Simulation summary

| Compound | Symmetry | Case | Functional | Result |
|---|---|---|---|---|
| GeMg3O4 | R-3m | - | PBEsol | electron effective mass 0.99 electron masses |
| InPS2Se2 | P1 | - | PBEsol | volume 26 Å³ per atom |
| CrRb2Cl2Br2 | I4/mmm | - | PBEsol | magnetic moment 0.6 μB per atom |
| Ta2Mg2O7 | C2/m | - | WC | calculated band gap 3.9 eV |
| ordered Mg0.4Cd0.2Zn0.4S | I-4m2 | - | PBEsol | elastic Debye temperature 303.5 K |
| SnAlPt2Ca | P4/nmm | - | LDA | calculated band gap 0.0 eV |
| rhombohedral double perovskite BiBa2SbO6 | - | ε_biax = +1% in the (0001) plane, all other strains zero | PBEsol | median energy of the optical transitions 6.463 eV; energy relative to the unstrained cell 2.560 meV/atom; mean in-plane stress, positive in tension 2.937 GPa |
| GeF2 | P4/nmm | - | HISS | calculated band gap 5.5 eV |